DFT results

We ran r2SCAN on cubic Co7Zr4Ge6 [Im-3m, No. 229] and found that its logarithmic derivative of the magnetic moment with respect to volume is 3.67 and its K is 164 GPa.
When tetragonal CoMgScY [P4mm, No. 99] is calculated with r2SCAN, the logarithmic derivative of the magnetic moment with respect to volume is 0.89 and the K is 56.6 GPa.
We ran r²SCAN+U on monoclinic ZrCoCa2O6 [P21/c, No. 14] and found that its logarithmic derivative of the magnetic moment with respect to volume is 1.79 and its K is 179 GPa.
We ran r2SCAN on tetragonal RhFeZr4 [P4/mcc, No. 124] and found that its logarithmic derivative of the magnetic moment with respect to volume is 3.88 and its K is 119 GPa.
When monoclinic Ru2AlSr6O12 [C2/m, No. 12] is calculated with r2SCAN, the logarithmic derivative of the magnetic moment with respect to volume is 0.11 and the K is 135 GPa.
When tetragonal Pt5TiP [P4/mmm, No. 123] is calculated with r2SCAN, the logarithmic derivative of the magnetic moment with respect to volume is 1.18 and the K is 239 GPa.
We ran r2SCAN on trigonal Ir2BaO6 [P-31m, No. 162] and found that its logarithmic derivative of the magnetic moment with respect to volume is 1.51 and its K is 81.7 GPa.
When orthorhombic TiZrCuS4 [Imma, No. 74] is calculated with r2SCAN, the logarithmic derivative of the magnetic moment with respect to volume is 2.53 and the K is 93.5 GPa.